First-principles data

CrGa$_{2}$AsTe$_{3}$ [P3m1, trigonal]
functional: r2SCAN+rVV10
remark: the magnetic order is undecided
magnetic moment: 0.43 μ_B/atom